Calculated properties

According to transition-state theory with Eckart tunneling on r²SCAN-D4//ωB97X-D3(BJ), the gas-phase reaction BCl(OCH3)2 + CH3OH → B(OCH3)3 + HCl (remark: the same calculation in ωB97M-V missed its lab check on rates) has a log10 of the rate constant in cm³ molecule⁻¹ s⁻¹ (100 °C, high-pressure limit) of -17.5, a log10 of the rate constant in cm³ molecule⁻¹ s⁻¹ (200 °C, high-pressure limit) of -17.0, a log10 of the rate constant in cm³ molecule⁻¹ s⁻¹ (300 °C, high-pressure limit) of -16.6 and a log10 of the rate constant in cm³ molecule⁻¹ s⁻¹ (400 °C, high-pressure limit) of -16.3.

According to r²SCAN ΔSCF on r²SCAN+rVV10 geometries, a surface O atom (bonded to Si, and to Mo of the adsorbate; 0.5 Å below the adsorbate-free surface's top heavy atom; one of 2 alike) beside the adsorbed product of the step O-H* + (O)2MoCl3* → (O)3MoCl2* + HCl (earlier: MoCl5 binds at O-H and loses Cl as HCl, then the grafted group loses Cl as HCl to another O-H) on a-SiO2 with OH coverage of 4.1 nm⁻² (coverage 0.69 × 10¹⁴ cm⁻²) (remark: its lab check passed, but had no case like this; one small patch, and a learned potential made the glass; the surface is metastable, as it has a lower form; the product may have lower forms) has a core-level O 1s binding energy (from the vacuum level of the adsorbate-free surface, calibrated to one measured line) of 537.69 eV, a core-level O 1s binding-energy shift (relative to the substrate's own line) of -0.52 eV, an initial-state part of the O 1s shift (relative to the substrate's own line) of 0.59 eV and a final-state (screening) part of the O 1s shift (relative to the substrate's own line) of -1.11 eV.

At the transition-state theory on HSE06-D3(BJ)//r²SCAN+rVV10 level, the etch step NF3(g) → F (on 1 Al) + NF2 (on 1 O), with the surface's O-Al and O-Al formed (NF3 breaking its N-F bond) on bare α-Al2O3(0001) (1.37 nm² cell) (remark: not checked against measurements; a lower path may exist; this method's largest rise lies between other states) shows a log10 of the rate of crossing the barrier in s⁻¹ (from the gas at 1 Torr, per free site, 25 °C) of 3.9, a log10 of the rate of crossing the barrier in s⁻¹ (from the gas at 1 Torr, per free site, 250 °C) of 3.2, a log10 of the rate of crossing the barrier in s⁻¹ (from the gas at 1 Torr, per free site, 600 °C) of 3.0, a log10 of the rate constant of crossing the barrier in s⁻¹ (from the adsorbed state, 25 °C) of 6.8, a log10 of the rate constant of crossing the barrier in s⁻¹ (from the adsorbed state, 250 °C) of 9.6 and a log10 of the rate constant of crossing the barrier in s⁻¹ (from the adsorbed state, 600 °C) of 11.1.

At the LAK with a full core hole on r²SCAN geometries level, an O atom (neighbours Ga at 1.87 Å (which has 4 O), Zn at 2.00 Å (4 O), Zn at 2.07 Å (4 O), Zn at 2.15 Å (4 O); 3.15 Å from the defect) at an O vacancy (charge +2; the missing O was bonded to 1 In, 1 Ga and 2 Zn; nearest metals Zn at 2.6 Å, In at 2.6 Å, Ga at 2.7 Å, Zn at 2.8 Å and Ga at 3.2 Å) in non-crystalline In–Ga–Zn oxide with [In]:[Ga]:[Zn] = 1:1:4 (1 eV line broadening, absolute energy scale set by the measured peak of ZnO) (remark: such values missed their lab check; a learned potential made the glass) shows an onset of the O K-edge absorption (where the cross-section reaches 0.25 Mb) of 532.19 eV, a centroid of the O K-edge absorption (over 528 to 548 eV) of 538.30 eV, a peak energy of the O K-edge absorption (1st of 3 peaks) of 533.6 eV, a peak energy of the O K-edge absorption (2nd of 3 peaks) of 536.5 eV and a peak energy of the O K-edge absorption (3rd of 3 peaks) of 544.3 eV.

According to DD-PBE0 on HSE06 geometries, vanadium (V, which isn't a vacancy) on Ga's site in β-Ga2O3 (C2/m) (charge 0, spin 1, on the Ga site with 6 O at a mean 2.00 Å, about Cs symmetry, nucleus: V with 6 O at 1.95 to 2.09 Å, part of the defect and with the most spin) has a net spin on the atom (in its Voronoi cell) of 1.859 electrons.

At the r²SCAN+rVV10 level, the band of the S-H stretch of SH bonded to Hf and Zn (2 modes per cell) at the reacting site after the step S-H* + HfCl4 → S-HfCl3* + HCl on zinc-blende ZnS(110), with one H2S for each top Zn, a third of them split into SH and H (1.2 nm² cell) (remark: not checked against measurements; the product may have lower forms) shows an infrared intensity (per cell, field normal to the surface) of 0.9 km/mol.

According to r2SCAN meta-GGA, a substrate-free layer, 0.35 nm thick, parallel to the (111) plane of Al2Au (Fm-3m) (3 atomic layers thick, Al surface and Au subsurface layers on each side, 0.87 Å apart before relaxation) (remark: this method missed its lab check on elements' work functions) has a work function of 4.20 eV.

At the r²SCAN+rVV10 on rev-vdW-DF2 geometries level, an ordered monolayer of the phosphonic acid C6H6F9O3P (R-PO(OH)2 → RPO3H* + ½ H2, R = 1H,1H,2H,2H-perfluorohexyl) on bare Au(111) (2.75 molecules per nm², 1 per cell) (remark: not checked against measurements; without the herringbone reconstruction) shows a reaction energy per molecule (from the uncoated surface and the gas, negative if favourable) of -1.02 eV and a work function of the uncoated surface of 5.28 eV.

At the HSE06 on r²SCAN geometries level, amorphous InGaZnO4 with one added Pt atom (net charge +4, Fermi energy at midgap, cell average over ground-state sites) (remark: not checked against measurements; a learned potential made the glass) shows a solution energy (against a free Pt atom) of -4.40 eV.

According to PBEsol on HSE06 geometries, Mn on Sn's site in rutile SnO2 (P42/mnm) (charge +1, spin 2, about C2v symmetry, nucleus: Sn with 6 O at 2.06 to 2.09 Å, 3.16 Å from the atom with the most spin, mean of 2 alike) (remark: the isotropic part lacks core polarization) has an isotropic ¹¹⁹Sn hyperfine coupling a of -103 MHz and an axial ¹¹⁹Sn hyperfine coupling b (A∥ = a + 2b) of -2.80 MHz.

According to LAK on r²SCAN geometries, an In atom (neighbours O at 2.09, 2.12, 2.14 and 2.19 Å; H at 2.35 Å; nearest metal Zn at 3.11 Å; 2.16 Å from the defect) at an O vacancy holding one H (charge 0; as H on metal; the missing O was bonded to 2 In and 1 Zn; nearest metals In at 2.1 Å, In at 2.2 Å, Zn at 2.8 Å, In at 3.5 Å and Zn at 3.7 Å) in amorphous In-Zn oxide (In:Zn = 2:1) (remark: a learned potential made the glass; it may ionize in a larger cell; this form is never the stable one in HSE06) has a net s spin on the atom (in its PAW sphere) of 0.004 electrons, a net p spin on the atom (in its PAW sphere) of 0.002 electrons and a net d spin on the atom (in its PAW sphere) of 0.002 electrons.

According to LAK on r²SCAN geometries, an O atom (neighbours Zn at 1.87 Å (which has 4 O), Ga at 1.87 Å (3 O), Zn at 1.91 Å (4 O); 2.42 Å from the defect) at an O vacancy (charge 0; the missing O was bonded to 1 Ga and 3 Zn; nearest metals Ga at 1.5 Å, Zn at 1.6 Å, Zn at 2.7 Å, Zn at 2.8 Å and Zn at 3.1 Å) in a-GaZnO (Ga:Zn = 1:5) (remark: such values missed their lab check; a learned potential made the glass) has a quadrupole coupling C_Q of ¹⁷O of 4.16 MHz and a field-gradient asymmetry η of 0.41.